Si–O bond scission in aqueous Si(OH)$_{3}$-OSiH$_{3}$, a molecular model of SiO$_{2}$, by H2O with the aid of H$_{3}$PO$_{4}$, 3 additional explicit water molecules, 1 M etchant, associative mechanism by LC-ωPBE-D3(BJ)/SMD//B3LYP-D4 (remark: this method missed its lab check) => largest free energy barrier at 25 °C measured from the reactants or any preceding minimum 83.2 kJ mol⁻¹, log10(k$_{Eyring}$/s⁻¹) per bond at 25 °C with 1 mol/L etchant -1.8
Ga–As bond scission in aqueous Ga(OH)$_{2}$(H$_{2}$O)-AsH$_{2}$, a molecular model of GaAs, by H2O with the aid of NH$_{3}$, 3 extra explicit H2O, [etchant] = 1 M, hydrolysis pathway by ωB97M-V/SMD//B3LYP-D4 (remark: this method missed its lab check; the metal has fewer neighbors than in many solids, so may react far more easily than its film; the metal may hold too few waters; ωB97M-V's barriers on metals are below measured ones) => ΔG‡(25 °C, largest rise from reactants or any earlier minimum, incl. off-path) 90.2 kJ mol⁻¹, log10(k$_{Eyring}$/s⁻¹) per bond at 25 °C with 1 mol/L etchant -3.0
Si nitride Si-N bond cleavage by F⁻ (Si(OH)$_{3}$-N(SiH$_{3}$)$_{2}$ cluster, water as solvent), 3 additional explicit water molecules, 1 M etchant, associative mechanism by LC-ωPBE-D3(BJ)/SMD//B3LYP-D4 (remark: this method missed its lab check; ωB97M-V's Si-N barriers are far below those from measured etch rates) => largest free energy barrier at 25 °C measured from the reactants or any preceding minimum 83.6 kJ mol⁻¹, log10(k$_{Eyring}$/s⁻¹) per bond at 25 °C with 1 mol/L etchant -1.9
wet-etch step in which aqueous F⁻ breaks the Si-C bond of the SiC or SiCO model cluster Si(OH)$_{3}$-CH$_{2}$SiH$_{3}$, 4 additional explicit water molecules, 1 M etchant, associative mechanism by r²SCAN-D4/SMD//B3LYP-D4 (remark: this method missed its lab check) => largest free energy barrier at 25 °C measured from the reactants or any preceding minimum 125.5 kJ mol⁻¹, log10(k$_{Eyring}$/s⁻¹) per bond at 25 °C with 1 mol/L etchant -9.2